Simulation summary

H interstitial in 3:2:1 (In:Ga:Zn) amorphous In-Ga-Zn oxide, 174-atom sample no. 1 | HSE06 + transition-state theory with r2SCAN prefactors (remark: a learned potential made the glass; the activation energy is too high, to judge by measurements) | log10 of the defect's diffusivity in cm²/s (charge +1, at 100 °C) -18.0 | log10 of the defect's diffusivity in cm²/s (charge +1, at 200 °C) -14.5 | log10 of the defect's diffusivity in cm²/s (charge +1, at 300 °C) -12.2 | log10 of the defect's diffusivity in cm²/s (charge +1, at 400 °C) -10.6